TaNb2Ru3GeSi2 (Amm2) by r²SCAN → mean distance from Nb to its 15 nearest neighbours 2.960 Å